Simulation summary

Compound & Symmetry & System & Theory & Result \\
\hline
PuNTe & P4/nmm & biaxially strained by +2% in the (001) plane & SevenNet-l3i5 (machine-learned potential) & E_strained − E_unstrained 16.49 meV atom⁻¹; avg. in-plane stress (+ = tension) 7.808 GPa \\
Cd3HfRh8 & P3m1 & - & HSE06 & electronic DOS in a window of about ±0.4 eV centered on the Fermi energy 0.447 states/eV per atom \\
Ni6BBi2 & Fm-3m & -1% strain applied along the [110] axis & PBEsol & computed energy gap 0.0 eV \\
intermetallic MgHf5 & P-62m & lattice fixed to that of MgAg5 & PBEsol & electronic DOS in a window of about ±0.2 eV centered on the Fermi energy 0.761 states/eV per atom \\